When the gas-phase dissociative electron attachment e⁻ + BBr3(PMe3) → BBr2(PMe3) + Br⁻ is calculated with CCSD(T)//ωB97X-D3(BJ) (remark: not checked against measurements), the thermochemical threshold at 0 K is 0.64 eV.

We ran CCSD(T)//ωB97X-D3(BJ) on the gas-phase dissociation SrCp2 → SrCp + Cp (remark: not checked against measurements) and found that its bond strength (BDE, 0 K) is 3.86 eV.

When the Σ9 (221)[1$\bar{1}$0] symmetric tilt GB in fcc Al with substitutional Cd (one Cd atom per 0.48 nm² of boundary, pulled along its normal at 0 K with the lateral lattice held, 80-site bicrystal 5.6 Å across at its narrowest with boundaries 14 Å apart, strain counted from the clean bicrystal's length) is calculated with r2SCAN meta-GGA, the most-elongated Al-Al bond distance at the stress peak is 4.31 Å, the largest empty-sphere radius at the maximum stress, measured to nuclear centers is 2.5 Å and the maximum interatomic lateral slip at the point of maximum stress is 0.8 Å.

We ran r2SCAN meta-GGA on a N–Zr defect pair (N$_\text{O}$–Zr$_\text{La}$) in A-La$_{2}$O$_{3}$ (in its lowest form at each charge) (remark: not checked against measurements) and found that its trace of the relaxation volume tensor for q = -2, E$_{F}$ at the VBM is 0.4 Å³, its charge-state -2 relaxation volume, Fermi level pinned to the conduction band edge is -0.2 Å³, its sensitivity of the defect formation energy to biaxial tensile strain in the (001) plane, charge state -2, electron chemical potential at the VBM is -83 meV/%, its rate of change of the formation energy with uniaxial-stress tensile strain along [100], q = -2, Fermi energy at the valence band edge, lowest value over orientations is -81 meV/% and its upper limit over orientations of the formation energy vs. tensile strain slope, uniaxial stress along [100], charge -2, Fermi energy at the valence band edge is 17 meV/%.

We ran HSE06 + one-dimensional multiphonon theory on an As monovacancy (V$_\text{As}$) in zinc-blende AlAs (net spin 0 μB at charge +3 and 1 μB at charge +2) (remark: one charge is never the lowest (negative U); other routes probably dominate; such values missed their lab check badly, and real capture can be far faster) and found that its hole-capture cross section of the +2 charge state at room temperature, direct multiphonon process is 7.5e-22 cm², its hole-capture cross section of the +2 charge state at 150 K, direct multiphonon process is 1e-22 cm², its hole-capture cross section of the +2 charge state at 450 K, direct multiphonon process is 1.7e-21 cm², its direct multiphonon hole capture coefficient at room temperature for the defect in charge state +2 is 9e-15 cm³/s and its E$_{a}$(σ$_{p}$) near 300 K, q = +2 before capture is 0.06 eV.

We ran r2SCAN meta-GGA on a Zn atom (bonded to 4 O; 3.38 Å from the defect) at an O vacancy holding one H (charge -1; as H on metal; the missing O was bonded to 3 In and 1 Ga; nearest metals In at 2.2 Å, In at 2.6 Å, Ga at 2.7 Å, In at 2.8 Å and In at 3.3 Å) in amorphous In-Ga-Zn oxide (In:Ga:Zn = 5:1:6) (remark: not checked against measurements; a learned potential made the glass; it may ionize in a larger cell; metals trap two of the electrons, and in HSE06 such forms are almost never as stable as charge +1; without the cell's charged background, about 0.2 eV higher per unit of positive charge; with the core hole its sign may differ) and found that its initial-state Zn 1s core-level binding energy shift relative to the Zn average in the defect-free film is -0.46 eV and its defect-induced initial-state shift in the Zn 1s binding energy of the same atom is -0.09 eV.

When F diffusion along the Σ9 (221)[1$\bar{1}$0] symmetric tilt grain boundary in bcc W is calculated with r2SCAN meta-GGA (remark: this method missed its lab check; may depend on the cell's width), the activation energy for diffusion along [1$\bar{1}$0] (including any defect formation energy) is 1.70 eV, the activation energy for diffusion along [11$\bar{4}$] (including any defect formation energy) is 1.96 eV, the activation energy in the easiest direction minus the bulk value is 0.74 eV and the activation enthalpy of s·δ·D$_{gb}$ relative to volume diffusion, lowest-energy direction is -2.94 eV.

When diffusion of subsurface F toward the Sc-terminated ScSi(010) surface (axes c < a < b, the most weakly bound atom of an adsorbed layer of 10.3 F atoms/nm² (6 per cell), with the others left on the surface, from its most stable site up to 2.15 Å deep to that on the surface) is calculated with BEEF-vdW on rescaled rev-vdW-DF2 geometries (remark: not checked against measurements; metastable, as a structure with another adatom moved lies lower; the saddle leads to a state with another adatom moved; not the effective barrier, as the route passes a lower minimum that would trap the atom), the transition-state energy relative to the initial state, excluding zero-point energy is 0.03 eV.

We ran TASK on V_In near the In$_{0.5}$Ga$_{0.5}$As/InP(001) interface, with the In$_{0.5}$Ga$_{0.5}$As pseudomorphic (6.7 Å into the InP from interface 1, at a site bonded to 4 P) (remark: one site in one model; shallow levels aren't counted; the defect moves or rebonds away from this site) and found that its equilibrium charge state with E$_{F}$ = E$_{VBM}$ of In$_{0.5}$Ga$_{0.5}$As is 1 e and its stable charge state at the CBM of In$_{0.5}$Ga$_{0.5}$As is -3 e.

When GaN(0001) with every outermost Ga singly capped (NH$_{2}$:NH$_{3}$ = 3:1), after adsorptive uptake of 1.9 HF nm⁻² (1.05 nm² cell) is calculated with r2SCAN+rVV10 (remark: the polar slab has an unscreened field), the total number of ruptured back bonds in the cell is 0.

When wurtzite AlN with Be on 4.17% of the cation sites and Ti on 4.17% of the cation sites (stress-free, one quasi-random Al44Be2Ti2N48 cell) is calculated with HSE06 hybrid DFT, the static dielectric tensor component ε$_{11}$ = ε$_{22}$ at constant strain (3 ∥ c) is 8.22 and the static dielectric constant parallel to c at constant strain, ε$_{∥}$^S is 9.96.

When the band of the bend of OH bonded to Si (mixed with the Si-O stretch of OH bonded to Si; the higher in wavenumber of 2 such; one mode per cell) at the reacting site after the step In-O-H* + HfCl4 → In-O-HfCl3* + HCl (earlier: InMe3 binds at O-H and loses Me as CH4, then H2O replaces the grafted group's Me with OH, releasing CH4 (twice)) on α-cristobalite SiO2(101) with 4.9 single silanols per nm² (1.6 nm² cell) is calculated with rev-vdW-DF2 (remark: not checked against measurements; the product may have lower forms), the I$_{IR}$ per cell (E ⊥ surface) is 4.9 km/mol.

We ran r2SCAN+rVV10 on one Cd atom on a free-standing 1H-WS$_{2}$ sheet with a WS3 vacancy complex cut from the top side, three S neighbours of the missing W being absent (remark: this method missed its lab check) and found that its binding strength at the deepest site, measured from the isolated atom (positive if bound) is 1.07 eV, its relative energy of the permeation transition state (reference: isolated atom) is -0.54 eV, its relative energy of the deepest site (zero: Cd atom in its bulk) is 0.25 eV, its energy change on moving one Cd atom from the bulk to the transition state for crossing the sheet is 0.79 eV, its ΔE$_{min}$ (ref. adatom on pristine sheet) is -0.86 eV and its relative energy of the pass-through transition state (zero: adatom on pristine sheet) is -0.33 eV.

We ran HSE06 ΔSCF on r2SCAN+rVV10 geometries on a Ti atom (in Cl2Ti; bonded to 2 Cl, and to 4 O of the surface) of the adsorbed product of the step TiCl3* → TiCl2* + Cl* (earlier: TiCl4 dissociates at its bond to Cl) on bare wurtzite ZnO(10-10) (coverage 0.75 per nm²) (remark: its lab check passed, but had no case like this; its calibration, in a metal, may not carry over; the product may have lower forms; less sure, as electrons probably drifted into a level that the hole pulls down; less sure for a transition metal in a compound) and found that its binding energy E$_{b}$ of the titanium 2p3/2 level with respect to the vacuum level of the surface without adsorbates (calibrated to one measured line) is 463.01 eV.

We ran rev-vdW-DF2//r2SCAN+rVV10 on the reaction Cl* + H* → HCl(g) (recombinative desorption) at two top atoms that face each other across a trough (Si-Cl and Si-H) on otherwise H-passivated Si(110) surface (1.25 nm² cell) (remark: r2SCAN+rVV10 missed its lab check on barriers) and found that its activation energy is 2.76 eV, its reverse reaction barrier relative to the adsorbed product state is -0.07 eV and its effective energy barrier including the desorption step (largest climb from any state to any later state) is 3.07 eV.

We ran HSE06 hybrid DFT on a C–S defect pair (C$_\text{N}$–S$_\text{N}$) in wurtzite AlN (in its lowest form at each charge) (remark: its two charges lie on unlike sites or axes; not checked against measurements) and found that its (+1/0) level relative to the valence band maximum is 1.34 eV, its pressure coefficient of the (+1/0) charge transition level with respect to the valence band edge is 3 meV/GPa and its ∂(E$_{CBM}$ − ε(+1/0))/∂P is 41 meV/GPa.

When Ti on Hf's site next to interstitial H in monoclinic HfO2 (space group P21/c) (net spin 0 μB at charge +1 and 1 μB at charge 0, in a metastable form at charge +1) is calculated with r2SCAN meta-GGA (remark: such values missed their lab check), the emission linewidth at 0 K for electron capture by the +1 charge state is 0.53 eV.

When single Cs atom on freestanding 1T-ZrS$_{2}$ monolayer with two S vacancies at nearest sites on opposite faces is calculated with HSE06+rVV10 on r2SCAN+rVV10 geometries (remark: the same calculation in r2SCAN+rVV10 missed its lab check; the empty opening is metastable), the binding strength at the deepest site, measured from the isolated atom (positive if bound) is 2.72 eV, the relative energy of the permeation transition state (reference: isolated atom) is -0.22 eV, the ΔE$_{min}$ (ref. adatom on pristine sheet) is 0.35 eV and the relative energy of the pass-through transition state (zero: adatom on pristine sheet) is 2.85 eV.

We ran r2SCAN+rVV10 on the etch step (*Ge)(*Si)(*SiCl)GeCl + Cl(g) → (*Ge)(*SiCl)GeCl2 + *Si• (Cl• breaking the Ge-Si back bond, from the Ge side) on Si0.5Ge0.5(100)-(2×1), with one Cl on each dimer atom (at a site where one Ge atom starts bonded to Cl at 2.16, Si at 2.41, Si at 2.47, Ge at 2.44 Å, 1.22 nm² cell) (remark: not checked against measurements; one random arrangement of the alloy; without the halogen atom's spin-orbit coupling) and found that its adsorption energy of the reactant in the initial state, negative when bound is -0.30 eV.

When Sb$_{2}$Te$_{3}$ (space group R$\bar{3}$m, #166) (tetradymite structure, in tension along [2-1-10], other stresses relaxed) is calculated with r2SCAN+rVV10 (remark: past the first instability in r2SCAN+rVV10), the volumetric strain at a tensile strain of 20% is -0.4 %, the volumetric strain at a tensile strain of 22.5% is -0.3 %, the volumetric strain at a tensile strain of 24.2% is -0.3 %, the volumetric strain at a tensile strain of 25% is -0.4 %, the volumetric strain at a tensile strain of 25.6% is -0.4 % and the volumetric strain at a tensile strain of 26.2% is -0.7 %.

We ran LAK on r2SCAN geometries on a Zn atom (bonded to 4 O; 2.82 Å from the defect) at an O vacancy (charge 0; the missing O was bonded to 1 Ga and 3 Zn; nearest metals Ga at 1.5 Å, Zn at 1.6 Å, Zn at 2.7 Å, Zn at 2.8 Å and Zn at 3.1 Å) in a-Ga-Zn-O (cation ratio Ga:Zn = 1:5) (remark: such values missed their lab check; a learned potential made the glass) and found that its ⁶⁷Zn quadrupolar coupling constant C_Q is -28.0 MHz.

When oxygen vacancy near the Al$_{2}$O$_{3}$/Ge(001) interface (6.0 Å into the amorphous Al2O3 from interface 2, the lower (001) face of Ge against Al2O3, at a site bonded to 3 Al) is calculated with HSE06 hybrid DFT (remark: one site in one model; shallow levels aren't counted; includes a wider rearrangement of the stack; a lower structure may be missing), the charge state of lowest formation energy over the whole Ge band gap is 2 e.

We ran r2SCAN meta-GGA on interstitial O in amorphous In-Zn oxide (In:Zn = 1:3) (at a site where it rests at charge 0 as a peroxide ion, with O bonded to Zn at 1.98 Å, Zn at 2.04 Å, Zn at 2.42 Å, and O bonded to Zn at 1.98 Å, Zn at 2.04 Å) (remark: a learned potential made the glass; not checked against measurements, and a related check on crystals missed; the RPA puts such levels lower in energy; one site in one model; includes a lasting rearrangement of the glass) and found that its (0/−2) level's depth below the conduction band minimum is 0.44 eV.

We ran r2SCAN meta-GGA on CaO (space group Fm$\bar{3}$m, #225) (in tension along [110], other stresses relaxed) (remark: past the first instability in r2SCAN) and found that its [001] lateral strain at a longitudinal tensile strain of 32.5% is -7.0 %, its [001] lateral strain at a longitudinal tensile strain of 35% is -7.4 % and its [001] lateral strain at a longitudinal tensile strain of 37.5% is -7.7 %.